Calculated properties

Q: What does GGA-PBEsol give for KGeI3 (space group R3m, #160)?
A: The theoretical energy band gap is 0.39 eV.

Task: estimate the r2SCAN meta-GGA result for Co3Ni4Cu3 intermetallic (space group P3m1, #156) (under biaxial strain of +2% in the (0001) plane).
Answer: average volume per atom 11.1 Å^3/atom